DFT results

Calculations on GeIn$_4$S$_3$ [I4/mmm] (-1% uniaxial strain along [100]) with DFT-PBEsol yield a mean atomic volume of 21.5 Å³/atom.

With DFT-HSE06, we obtain for SnGe8Si3 [P3m1] a lowest optical phonon frequency at Γ (imaginary shown as negative) of 42.45 1/cm.